Simulation summary

Task: estimate the DFT-LDA result for cadmium mercury fluoride (Cd2HgF6) (P-3m1, #164) ((0001) biaxial strain, ε = -1.5%).
Answer: direction-averaged hole mass mh (harmonic mean) 2.853 m0